{"compound": "Li2HgGeS3Se", "space_group": "Cm", "method": "DFT-PBEsol", "mean distance from the Li site to its 4 nearest neighbours [Å]": 2.429}
{"compound": "LiCdAlTe3", "space_group": "Cm, #8", "method": "DFT-PBEsol", "mean distance from the Li site to its 4 nearest neighbours [Å]": 2.710}